DFT results

[PBE0-D3(BJ)] gaseous [BH2Br]2: shortest B-H bond length (center to ligand) = 1.186 Å, largest B-H separation between central B and a ligand H = 1.321 Å, r(B-Br) between the central atom and the ligand = 1.922 Å, q(B) of the central atom, IAO = -0.19 e, central-atom B charge from Bader charge analysis = 1.77 e, M–M distance, where M is the central atom = 1.756 Å
[ωB97X-D3(BJ)] gaseous BH3(OH2)⁻, doublet, in loosely held pieces, anion of: aquatrihydridoboron (remark: the ion is at best metastable): smallest B–H separation = 1.212 Å, r(B-O) = 3.260 Å
[ωB97X-D3(BJ)] gaseous BH3(CO)⁺, doublet, rearranged, cation of: carbonyltrihydridoboron: smallest B–H separation = 1.175 Å, r(B-C) = 1.533 Å